Calculated properties

orthorhombic RhNi2Y6 in #71 | r2SCAN | modulus of elasticity in shear: 24 GPa | Young's modulus: 64 GPa
Ge(OH)Cl in C2/m | an optimally tuned hybrid with spin-orbit coupling | calculated VBM–CBM gap: 4.82 eV
tetragonal Ga2Rh2Ba in #139, spin-orbit: if heavy | phonons alone in r2SCAN, at 300 K | resistivity due to phonon scattering at 300 K, calculated with the r2SCAN functional and any correction for spin-orbit interaction: 23.20 micro-ohm cm | r2SCAN electron mean free path at 300 K, including any spin-orbit correction: 6.2 nm
tetragonal AuZnCuSiTe4 in #82 | r2SCAN+rVV10 | modulus of elasticity in shear: 23 GPa | Young's modulus: 61 GPa